MoPZr (P-62m, No. 189), (0001) slab, top layer Mo3P2, then Zr3P by r2SCAN → work function 4.1 eV
EuAl2 (Fd-3m), (110) surface, ending in Al over EuAl by r2SCAN → work function 4.2 eV
Na2O11Ta4 (R-3c, No. 167), Ta self-interstitial by HSE06 → E(+3/+5) - E_VBM 3.67 eV, E_CBM - E(+3/+5) 1.34 eV, E(+2/+3) - E_VBM 4.16 eV, E_CBM - E(+2/+3) 0.85 eV, E(+1/+2) - E_VBM 4.19 eV, E_CBM - E(+1/+2) 0.83 eV
Sr3Ga2O6 (I4/mmm), neutral Sr vacancy, site 4e at 0 0 0.18, Sr-rich by r2SCAN → formation energy before relaxation 9.70 eV, variation of the total magnetic moment 0.0 Bohr magnetons